DFT results

According to LDA (VWN), Cs substituting for Ac in Ac [Fm-3m] (12.5% Cs) has a near-Fermi-level density of states (DOS, window half-width ≈ 0.4 eV) of 1.649 states/eV per atom.

At the PBEsol level, trigonal Nb₂TaHf₃N₆ [P3m1] shows a near-Fermi-level density of states (DOS, window half-width ≈ 0.4 eV) of 0.306 states/eV per atom.